* delta-MoN (P63mc), -1.5% biaxial strain in the (0001) plane: r2SCAN meta-GGA strain normal to the (0001) plane 0.915 %
* hexagonal CuSe, under biaxial strain of +1.5% in the (0001) plane: DFT (PBE) strain normal to the (0001) plane -0.582 %
* W4S3Se5 (P3m1), under biaxial strain of +1.5% in the (0001) plane: PBE+D3(BJ) strain normal to the (0001) plane -0.525 %
* BaSr2MgGe2O8 (P-3m1), under biaxial strain of -3% in the (0001) plane: DFT (PBE) strain normal to the (0001) plane 1.116 %
* RuCoNiSi6 (P3m1), under biaxial strain of +2% in the (0001) plane: DFT (PBEsol) strain normal to the (0001) plane -1.612 %
* 1T-RhTe2, under biaxial strain of -1.2% in the (0001) plane: DFT (PBEsol) strain normal to the (0001) plane 1.399 %
* CrSSe (P3m1), under biaxial strain of -4.5% in the (0001) plane: rev-vdW-DF2 strain normal to the (0001) plane 5.554 %
* GaAlN2 (P3m1), +3.6% biaxial strain in the (0001) plane: DFT (PBE) strain normal to the (0001) plane -1.339 %
* CSi3 (P3m1), under biaxial strain of -0.5% in the (0001) plane: r2SCAN meta-GGA strain normal to the (0001) plane 0.225 %
* InGa3AlP5 (R3m), under biaxial strain of +0.75% in the (0001) plane: r2SCAN meta-GGA strain normal to the (0001) plane -0.345 %
* RuFe3Si4 (R3), under biaxial strain of -1% in the (0001) plane: DFT (PBEsol) strain normal to the (0001) plane 0.648 %
* MgCdSnGeO6 (R3), under biaxial strain of +1.5% in the (0001) plane: r2SCAN meta-GGA strain normal to the (0001) plane -1.212 %